Computed values

ordered Ga0.25Al0.75P (P-43m, cubic), Cu_{Ga} center, ordered phase of the alloy | HSE06 | distance from the Cu atom to its nearest neighbour, P (charge -2) 2.32 Å | displacement of the Cu atom from the lattice site (charge -2) 0.01 Å